Computed values

NiFeLi2O4 (I-4m2), -0.8% biaxial strain in the (110) plane by PBEsol -> strain normal to the (110) plane 0.437 %
ordered Hf0.5Zr0.5S2 (P-3m1), on the lattice of HfTiS4 by RPBE -> calculated smallest direct gap 1.311 eV
MoNbSe3Te (P3m1) by rev-vdW-DF2 -> volume 22.4 Å³ per atom
PbSrPI (Pmm2) by HSE06@PBE -> calculated smallest direct gap 1.694 eV
InMnNi2 (Pm-3m) by PBE (remark: doubtful) -> energy relative to the Fm-3m order 15.94 meV/atom
ordered In0.25Ga0.25Al0.5N (I-4), at 5 GPa by PET-OMAD-S (machine-learned potential) -> volume 11.5 Å³ per atom
Ga2Zn2CdO6 (R3m) by MACE-MPA-0+D3(BJ) (machine-learned potential) -> lowest optical phonon at the zone centre (negative if imaginary) 37.25 cm⁻¹
Cd2AsF (R-3m), at 10 GPa by PW91 -> density of states within about 0.2 eV of the Fermi level 0.055 states/eV per atom
klockmannite CuSe (P63/mmc), +2% biaxial strain in the (0001) plane by PBEsol -> calculated band gap 0.00 eV
ordered Sn0.5Ge0.5Sb2Te4 (R-3m), -0.8% uniaxial strain along [11-20] by LDA -> calculated smallest direct gap 0.183 eV
Al2GaN3 (P3m1) by LDA (remark: doubtful) -> mean electron mass 0.38 electron masses
Pd3Pb2S2 (R-3m), -1% uniaxial strain along [11-20] by PBE -> volume 21.6 Å³ per atom
Sc4InN5 (Immm) by r2SCAN -> transverse speed of sound in a polycrystal 5.301 km/s, elastic Debye temperature 770.1 K
Rh2O3 (R-3c) by HSE06@PBE -> calculated smallest direct gap 2.179 eV [experiment: Rh2O3 (III, Pbca): band gap 1.2 eV]
PbCdSe2 (P4mm) by LDA -> volume 26.1 Å³ per atom
ordered Sr0.5Ca0.5S (R-3m) by HSE06@PBE -> calculated smallest direct gap 4.080 eV